Computed values

compound  space group  method  remark  highest optical phonon frequency at Γ [cm-1]
AsGaCl6  R-3, no. 148  SevenNet-0 (machine-learned potential)  without LO-TO splitting  278
Ba2ZnAg3Sn4  P-4m2  PET-OMat-S (machine-learned potential)  without LO-TO splitting  148
Mg2Cu  Fm-3m, no. 225  PBEsol  without LO-TO splitting  246
NaAuF4  P4/mmm  LDA  without LO-TO splitting  573
Fe2Pt7  P-31m, no. 162  EAM (force field)  without LO-TO splitting  212
Sr2UCdO6  Fm-3m, no. 225  PBEsol+U  without LO-TO splitting  795
SrTiNiAs2  I-4m2  r2SCAN  without LO-TO splitting  316
MnCu5  Cmmm, no. 65  MACE-MPA-0 (machine-learned potential)  without LO-TO splitting  224